We ran a mean-field microkinetic model on r2SCAN+rVV10//rev-vdW-DF2 (worse than guessing on published processes) on thermal ALD of Rh on Rh(111) from [RhCl(PF3)2]2, then H2O (doses: 10 Pa for 2 s then 100 Pa for 10 s, with 5 s purges) (remark: this model missed its lab check; the slab's lower magnetic state isn't used; no growth of Rh; that may be false, as this functional puts deposition too far uphill) and found that its net Rh growth per cycle (200 °C) is 0.0083 atoms/nm².